Within r2SCAN meta-GGA, AuSc₂As (space group Cmcm) is found to have a density of 7.29 g/cm³.
Ag3BiTe4 (space group C2/m) was studied in r2SCAN+rVV10, where its density equals 7.96 g/cm³.
Sr2PtHfO6 (space group C2/m) was studied in r2SCAN meta-GGA, where its density equals 8.27 g/cm³.
Within r2SCAN meta-GGA, Au₅Rb₇O₂ (space group Immm) is found to have a density of 6.11 g/cm³.
NiCuF₄ (space group Cmmm) was studied in r2SCAN+U, where its density equals 4.94 g/cm³.
Within r2SCAN meta-GGA, AgSbF₄ (space group I4₁md) is found to have a density of 4.58 g/cm³.
CuLa₂BaO₅ (space group I4/mcm) was studied in r2SCAN meta-GGA, where its density equals 6.74 g/cm³.
Ba₄NS (space group C2/m) was studied in r2SCAN+rVV10 (remark: elastically unstable), where its density equals 4.20 g/cm³.